Within r2SCAN with semicore states, a Zn atom (bonded to 4 O at 1.92 to 2.12 Å) in amorphous phase of InGaZnO$_{4}$ (270 K/ps quench) (quenched, defect-free, sample ID 5) (remark: such values missed their lab check; a learned potential made the glass) is found to have a ⁶⁷Zn quadrupolar coupling constant C_Q of 26.2 MHz.